Compound	Symmetry	Case	Method	Remark	Result
β-Si₃N₄(10-10) with surface densities of 4.5 nm⁻² for NH₂ and 4.5 nm⁻² for NH	-	band of the symmetric N-H stretch of hydrogen-bonded NH2 bonded to Si (6 modes per cell) at the reacting site before the step N-H* + HfCl4 → N-HfCl3* + HCl, 1.3 nm² supercell	PBEsol	not checked against measurements	infrared intensity (per cell, field normal to the surface) 14 km/mol
A-type La₂O₃	-	fluorine–germanium defect pair (F_O–Ge_La), charge 0, on the O site with 4 La at 2.37 to 2.45 Å, atom: Ge with 3 O at 1.91 to 2.06 Å, part of the defect	r2SCAN	-	Bader charge of Ge (ground state) 1.23 e
an extra Ti atom in amorphous La2O3	-	charge +4, mean over cells	r2SCAN	a learned potential made the glass	Bader charge of Ti (at the start of migration) 2.25 e; net spin moment (at the start of migration) 0.0 μB; distance from Ti to its nearest atom (at the start of migration) 1.81 Å; strain energy of the glass (at the start of migration) 7.06 eV
low-density amorphous InGaZnO₄ (4.75 g/cm³)	-	O atom (neighbours In at 2.09 Å (which has 5 O), In at 2.12 Å (5 O), In at 2.15 Å (4 O); 2.46 Å from the defect) at an O vacancy (charge 0; the missing O was bonded to 3 In; nearest metals In at 1.7 Å, In at 1.9 Å, In at 2.0 Å, Zn at 3.1 Å and Zn at 3.4 Å)	r²SCAN with half a core hole	such values missed their lab check; a learned potential made the glass	shift of the onset of the O K-edge absorption (relative to the same atom without the defect) -0.38 eV; shift of the centroid of the O K-edge absorption (relative to the same atom without the defect) -0.20 eV
Mn at the Σ13(510)[001] symmetric tilt GB in bcc Mo	-	substitutional (Mo replaced), solute loading 3.95 atoms per nm²	LDA + Landauer transport	the same calculation in r2SCAN missed its lab check on pure metals' clean boundaries; the functionals differ widely on the added resistance; what a magnetic solute adds depends strongly on the functional; the functionals differ on the solute's moment; may not be converged; its magnetic state is unsure	specific resistance added to the clean boundary's 0.073 fΩ m²; specific resistance 0.623 fΩ m²; mean electron reflection probability 44.5 %; Landauer conductance per area 0.7143 ×10¹⁵ S/m²
perovskite BaZrO₃ with 2 Y substituting for Ba and 1 Ba vacancy per 8 formula units	-	putative ground state (lowest found), stress-free, Pmm2, pseudocubic a ≤ b ≤ c, single domain at 0 K, constant-strain (clamped) response	PBEsol	the same calculation in r2SCAN+rVV10 missed its lab check; the cell is polar, so this may be a frozen ferroelectric's response	mean static permittivity 32.4; static permittivity along a 30.8; static permittivity along b 31.5; static permittivity along c 34.8
hydroxylated rutile-phase SnO₂(110) bearing 4.7 terminal and 4.7 bridging OH groups per nm²	-	reaction O-H* + GaCl3 → O-GaCl2* + HCl (first ligand exchange), surface cell area 1.29 nm²	RPBE//r²SCAN+rVV10	r2SCAN+rVV10 missed its lab check on barriers; a lower path may exist; sensitive to the slab's thickness	transition-state energy (relative to the separated reactants) 0.58 eV; reverse barrier (from the adsorbed products) 0.27 eV
rock salt AlN with Mg on 12.5% of the cation sites and compensating vacancies on 4.17% of the N sites	-	stress-free, one quasi-random Al42Mg6N46 cell	r2SCAN	the same calculation in r2SCAN+rVV10 missed its lab check	energy relative to the wurtzite phase 234.7 meV per formula unit
AlN(0001), with OH on three in four of the top Al atoms and H2O on the rest	-	surface O atom (bonded to 2 H and Al; donating 2 H bonds to O; level with the adsorbate-free surface's top heavy atom; O-Al 1.79 Å) beside reacted acetic acid (split into C2H3O2 (on Al) and H (on O)), coverage 1.00 per nm²	r²SCAN ΔSCF on r²SCAN+rVV10 geometries	its lab check passed, but had no case like this; the slab has an unscreened polarization field; the surface is metastable, as it has a lower form; the slab's own field lowers the top's lines by roughly 0.55 eV against the substrate's; other products may be lower	core-level O 1s binding energy (from the vacuum level of the adsorbate-free surface, calibrated to one measured line) 537.14 eV
C	Fd-3m	Al on C's site next to Be on C's site, charge +1, spin 1, about C3v symmetry, nucleus: C with 4 C at 1.52 to 1.55 Å, 1.52 Å from the atom with the most spin, mean of 6 alike	HSE06	-	isotropic ¹³C hyperfine coupling a -2.88 MHz; axial ¹³C hyperfine coupling b (A∥ = a + 2b) 1.90 MHz; net spin on the atom (in its Voronoi cell) 0.021 electrons; net p spin on the atom (in its PAW sphere) 0.012 electrons
m-HfO₂	-	aluminum–copper defect pair (Al_Hf–Cuᵢ), charge -1, spin 1/2, about C1 symmetry, nucleus: Cu with 2 O at 1.92 to 1.95 Å, 1 Al at 2.53 Å and 3 Hf at 2.60 to 2.84 Å, part of the defect and with the most spin	HSE06	transition-metal guests' couplings missed their lab check; this charge is never the stable one	principal ⁶³Cu hyperfine value (smallest in size) 1727 MHz; principal ⁶³Cu hyperfine value (middle in size) 1757 MHz; principal ⁶³Cu hyperfine value (largest in size) 1896 MHz; core-polarization part of the isotropic ⁶³Cu hyperfine coupling 9.04 MHz
a Si dangling bond (backed by two Si and one O) with Sb in place of the Si near the interface of HfO2/SiO2 on Si(001)	-	0.5 Å into the Si from interface 4, the lower (001) face of Si against SiO2	r2SCAN	one site in one model; shallow levels aren't counted	stable charge across the gap of Si 0.00 e
Al_6/C54-TiSi₂(001) (bare)	-	most stable horizontal arrangement	r²SCAN+rVV10	the thin slab distorts; the surface is metastable, as it has a lower form	shortest Al-Al distance within the cluster 2.63 Å; shortest distance to a surface Si atom 2.50 Å; net Hirshfeld spin moment on the cluster 0.0 μB; adhesion energy against the free cluster frozen in this shape (positive if bound) 13.09 eV
amorphous SiO2 with 4.1 OH per nm²	-	reaction O-H* + O-B(OiPr)2* → (O)2B(OiPr)* + iPrOH (later ligand exchange; following O-H* + B(OiPr)3 → O-B(OiPr)2* + iPrOH; the grafted B is bonded to one O of the surface), 1.45 nm² cell	transition-state theory on RPBE//r²SCAN+rVV10	r2SCAN+rVV10 missed its lab check on barriers; one patch of a glass that a learned potential made	log10 of the rate constant of crossing the barrier in s⁻¹ (100 °C) 0.9; log10 of the rate constant of crossing the barrier in s⁻¹ (200 °C) 3.3; log10 of the rate constant of crossing the barrier in s⁻¹ (300 °C) 4.8; log10 of the rate constant of crossing the barrier in s⁻¹ (400 °C) 5.9
Si-I	-	gallium–platinum defect pair (Ga_Si–Pt_Si), ground-state configuration in each charge state	HSE06	-	change in formation energy at a hydrostatic volume change of -1.5% (charge 0) 22 meV; change in formation energy at a hydrostatic volume change of +1.5% (charge 0) -22 meV; change in formation energy at -2% biaxial strain in the (001) plane in the most favourable orientation (charge 0) -85 meV; change in formation energy at +2% biaxial strain in the (001) plane in the most favourable orientation (charge 0) -133 meV; change in formation energy at -1% strain under uniaxial stress along [110] in the most favourable orientation (charge 0) -27 meV; change in formation energy at +1% strain under uniaxial stress along [110] in the most favourable orientation (charge 0) -79 meV
Al₂Pt	Fm-3m, no. 225	vacancy-mediated migration of zirconium, occupying the Al lattice site, associated with a missing Al atom	PBEsol on r²SCAN geometries	not checked against measurements	solute-vacancy binding energy (positive if they attract) 0.20 eV
gas-phase ion-pair formation e⁻ + Zr(NMe2)(OH)2 → Zr(OH)2⁻ + NMe2⁺ (rearranged) + e⁻	-	-	r²SCAN-D4//ωB97X-D3(BJ)	not checked against measurements	thermochemical threshold energy at 0 K 9.45 eV
aqueous reaction of water with the SiGe model cluster Ge(SiH₃)(OH)₂-SiH₃ that breaks the Ge–Si bond	-	competing associative path, not the lowest found, 6 extra explicit waters, pure water	PBE0-D3(BJ)/SMD//B3LYP-D4	this method missed its lab check; the vibrations don't confirm a saddle; ωB97M-V's barriers for Ge and SiGe are far above those from measured etch rates	Gibbs energy barrier at 25 °C (largest rise from the reactants or any minimum reached first) 141.9 kJ/mol
c-BN	-	interstitial hydrogen atom (Hᵢ), charge state +1	PBEsol (partly with r²SCAN force constants) + T-matrix	not checked against measurements; the defect's scattering is probably a little low; a charged defect's resonance can depend on the cell's size; from a small supercell, whose images affect the defect strongly; rough, as an atom is too loosely held to be harmonic	lowest resonant phonon-scattering frequency (sharp or broad, from the scattering phase shifts) 6.8 THz
CoH(PF₃)₃(ads) → Co(PF₃)₃(ads) + H(ads) on the Co(0001) surface	-	-	harmonic transition-state theory on rev-vdW-DF2	this method missed its lab check on barriers; a bond is so stretched that an adsorbate may be little more than its pieces; a ligand is bound by another atom than usual	log10 of the backward rate constant in s⁻¹ (300 °C, per site at unit coverages) 7.8
NbN	P-6m2	Li migration by the vacancy mechanism, on Nb's site, paired with a vacancy of Nb	PBEsol on r²SCAN geometries	the same calculation in r2SCAN missed its lab check	activation energy of diffusion at a fixed vacancy concentration 1.71 eV
Fe on W's site beside O on Se's site in free-standing monolayer 2H-WSe₂	-	-	HSE06	such values missed their lab check	transition level above valence band (0/-1) 1.12 eV; transition level below conduction band (0/-1) 0.96 eV; transition level relative to the vacuum level (0/-1) -4.36 eV; transition level above valence band (-1/-2) 2.15 eV; transition level below conduction band (-1/-2) -0.08 eV; transition level relative to the vacuum level (-1/-2) -3.32 eV
SiH₃Cl on the CO-modified Mo₃Si(110) slab (silicon termination, initial CO surface density 3.0 per nm²)	-	1.35 nm² surface supercell	rev-vdW-DF2	this method missed its lab check on clean surfaces	adsorption energy (negative if bound) -1.52 eV; change in adsorption energy from the clean surface (positive if weaker) 0.05 eV
product complex of the gas-phase protolysis ScCp2Cl + HCl → ScCpCl2 + CpH	-	singlet spin state	PBE0-D3(BJ)//ωB97X-D3(BJ)	not checked against measurements	enthalpy at 298 K relative to the separated reactants -67.5 kJ/mol
reaction 5 Ti(N(CH3)2)2Cl2(g) + 11 Si2Cl6(g) → Ti5Si3(s) + 19 SiCl4(g) + 10 CH3NCH2(g) + 5 H2(g)	-	-	ωB97M-V with measured sublimation enthalpies and rev-vdW-DF2's formation energy of the solid	this method missed its lab check	reaction enthalpy at 298 K 8.88 eV
SiH₂I₂* dissociation into SiHI₂* and H* on the Si-terminated (112) surface of tetragonal WSi₂ with 8.0 preadsorbed Cl atoms per nm²	-	1.24 nm² surface supercell	optB88-vdW//rev-vdW-DF2	the same calculation in rev-vdW-DF2 missed its lab check on clean surfaces' barriers; the surface itself rearranges; the layer rearranges into a lower form than its reference; the layer has a lower arrangement that the search missed; counts from the reactant's rearranged layer; the top may be too high, as its layer is in a higher form than the reactant's; may include a further rebuilding of the surface; no saddle was found on the path	energy of the proposed path's top above the adsorbed reactant 1.38 eV; energy of the proposed path's top above the separately adsorbed products 0.56 eV
zinc-blende AsGa	-	oxygen–vacancy defect pair (O_As–V_Ga), M_tot = 2 μ_B at q = 0, M_tot = 1 μ_B at q = -1	HSE06	from an extrapolated curve; such values missed their lab check	relaxation energy (charge 0, from the geometry of charge -1) 0.17 eV; Huang Rhys factor (charge 0, from the geometry of charge -1) 15
amorphous gallium zinc oxide with an atomic Ga:Zn ratio of 5:1	-	Ga atom (bonded to 4 O; 3.79 Å from the defect) at interstitial H (charge -1; as H on metal; nearest metals Ga at 1.6 Å, Ga at 2.7 Å, Ga at 3.2 Å, Ga at 3.2 Å and Zn at 3.4 Å)	r2SCAN	not checked against measurements; a learned potential made the glass; usually not the lowest form at this charge; includes a lasting rearrangement of the glass; without the cell's charged background, about 0.2 eV higher per unit of positive charge; with the core hole its sign may differ	initial-state Ga 1s binding-energy shift (relative to its element's mean in the defect-free film) 0.03 eV; initial-state Ga 1s binding-energy shift (relative to the same atom without the defect) -0.24 eV
am-Ga₂O₃	-	Ga atom (neighbours O at 1.85, 1.87, 1.90 and 1.95 Å; nearest metal Ga at 2.85 Å; 2.15 Å from the defect) at an O vacancy (charge +2; the missing O was bonded to 3 Ga; nearest metals Ga at 2.1 Å, Ga at 2.1 Å, Ga at 2.2 Å, Ga at 3.1 Å and Ga at 3.1 Å)	r2SCAN	such values missed their lab check; a learned potential made the glass	quadrupole coupling C_Q of ⁷¹Ga 24.8 MHz; field-gradient asymmetry η 0.25
HCOOH* dissociation into COOH* + H* on the Ir(111) surface at an acac coverage of 1.9 nm⁻²	-	1.61 nm² cell, acac: acetylacetonate	RPBE//rev-vdW-DF2	-	activation barrier from the adsorbed reactant 0.86 eV; reverse activation barrier from the separately adsorbed products 1.62 eV
galena (PbS)	Fm-3m, no. 225	interstitial silicon atom (Siᵢ)	HSE06	a lower state may be missing; spin-orbit coupling matters here, and is left out; this method missed its lab check	transition level above valence band (+4/+2) 0.63 eV; transition level below conduction band (+4/+2) 0.18 eV
4H-CSi	P6₃mc, no. 186	complex formed by vanadium replacing silicon and a vacancy on the carbon sublattice, 4H polytype, charge +1, spin 1, on the hexagonal site of C and the hexagonal site of Si, about C3v symmetry, nucleus: Si with 4 C at 1.86 to 1.90 Å, 3.09 Å from the atom with the most spin, mean of 6 alike	r²SCAN on HSE06 geometries	-	net spin on the atom (in its Voronoi cell) 0.008 electrons